Pd9CuSn2 in P4/mmm by PET-OMat-S (machine-learned potential) => lowest optical phonon frequency at Γ (imaginary shown as negative) 62.70 cm^-1
orthorhombic RuIrNi4Si6 in Pmm2 by SevenNet-l3i5 (machine-learned potential) => lowest optical phonon frequency at Γ (imaginary shown as negative) 43.08 cm^-1
orthorhombic Sr2BiTaO6 in Amm2 by MACE-MPA-0+D3(BJ) (machine-learned potential) (remark: doubtful: it relaxed to a cell whose proportions differ from the given one's by over 8%) => lowest optical phonon frequency at Γ (imaginary shown as negative) -53.75 cm^-1
rhombohedral Ag2Zn3Al3 in R32 by HSEsol => lowest optical phonon frequency at Γ (imaginary shown as negative) 63.03 cm^-1
rhombohedral Mg4Au3Ga in R-3m by PBEsol => lowest optical phonon frequency at Γ (imaginary shown as negative) 44.77 cm^-1
RaAgSCl in P4/nmm by PBEsol => lowest optical phonon frequency at Γ (imaginary shown as negative) 26.17 cm^-1, average high-frequency dielectric constant 5.849, direction-averaged n(0) 2.419
cubic FeW3 in Fm-3m by PET-OMat-S (machine-learned potential) => lowest optical phonon frequency at Γ (imaginary shown as negative) 129.7 cm^-1
trigonal Ba3NiNb2O9 in P-3m1 by CHGNet 0.3.0 (machine-learned potential) => lowest optical phonon frequency at Γ (imaginary shown as negative) 74.65 cm^-1
Ta2Cd in I4/mmm by AM05 => lowest optical phonon frequency at Γ (imaginary shown as negative) 146.0 cm^-1
tetragonal MgCdCo2Te4 in I-4m2 by MACE-MPA-0 (machine-learned potential) => lowest optical phonon frequency at Γ (imaginary shown as negative) -32.56 cm^-1
hexagonal HgZnSe2 in P63mc by Stillinger-Weber (force field) => lowest optical phonon frequency at Γ (imaginary shown as negative) 31.12 cm^-1
Cu4Ru2NiAl9 in P4mm by PET-OMat-S (machine-learned potential) => lowest optical phonon frequency at Γ (imaginary shown as negative) 17.37 cm^-1
tetragonal Ta5WMn4 in P4/mmm by SevenNet-l3i5 (machine-learned potential) => lowest optical phonon frequency at Γ (imaginary shown as negative) 28.69 cm^-1
AlB2N3 in Cmc21 by PBEsol => lowest optical phonon frequency at Γ (imaginary shown as negative) 314.9 cm^-1, average high-frequency dielectric constant 4.756, direction-averaged n(0) 2.181
hexagonal Pt5Cu in P-62m by MEAM (force field) => lowest optical phonon frequency at Γ (imaginary shown as negative) 78.92 cm^-1
C13H9NSe in P212121, at 1 GPa by r2SCAN+D3(BJ) => lowest optical phonon frequency at Γ (imaginary shown as negative) 23.53 cm^-1